Calculated properties

compound & space group & method & result \\
\hline
Mg2(Se2O5)(SeO3) & P-1, triclinic & r²SCAN & mean Bader basin volume V_Bader of Mg 4.9 Å3; mean Bader basin volume V_Bader of Se 14.6 Å3; mean Bader basin volume V_Bader of O 14.5 Å3 \\
Ag2CoCl4 & I-42m, tetragonal & HSE & theoretical band-gap energy 3.60 eV \\
Sr2Pd5Cu5 & Pmmm, orthorhombic & r²SCAN & cell volume per atom 17.1 Å³/atom \\
Y3CuN & Cmcm, orthorhombic & r²SCAN & zz component of the Cu electric-field-gradient tensor in its principal axis system 4.31 ×10²¹ V/m²; EFG asymmetry parameter η at the Cu site 0.02; magnitude of the Cu quadrupole coupling constant 22.9 MHz; highest pure quadrupole resonance frequency of copper 11.5 MHz; zz component of the N electric-field-gradient tensor in its principal axis system 0.85 ×10²¹ V/m²; EFG asymmetry parameter η at the N site 0.48 \\